compound	symmetry	case	method	remark	highest zone-center phonon frequency [cm⁻¹]
stannite CZGS	-	-1.5% isotropic strain within the (001) plane	CHGNet 0.3.0 (machine-learned potential)	without LO-TO splitting	281
Ti2Cd	I4/mmm, #139	at the lattice parameters of Ti2Zn	LDA+SOC	without LO-TO splitting	329